Calculated properties

Calculations on zirconium at the coincidence-lattice interface of rhodium (111) with the nitrogen-terminated (111) face of TiN (solute replacing the most compressed Rh atom, one per 1.00 nm², 16:13 surface-cell coincidence, 13.9° rotation, strain on TiN -0.4% and -0.4%) with DFT (r2SCAN) (remark: not checked against measurements; an idealized interface, with no sites tried inside the TiN) yield a segregation energy from a substitutional site in bulk Rh (negative if bound) of -1.16 eV.

With DFT (r2SCAN), we obtain for zirconium impurity at the CSL Σ3 (112)[1-10] symmetric tilt boundary in face-centred cubic rhodium (Rh substitutional site, 3.6 Å off the boundary plane, 1 solute/0.71 nm²) (remark: this method missed its lab check) a segregation energy from a substitutional site in bulk Rh (negative if bound) of 0.05 eV.

Calculations on Ni-doped Rh(111)/bilayer graphene coincidence interface (one solute per 0.81 nm² of interface, 13:16 surface-cell match, rotation angle 13.9°, graphene under -1.6% and -1.6% in-plane strain) with r²SCAN+rVV10 (remark: not checked against measurements; an idealized interface, with no sites tried inside the graphene) yield a segregation energy from a substitutional site in bulk Rh (negative if bound) (most stable site) of -0.23 eV.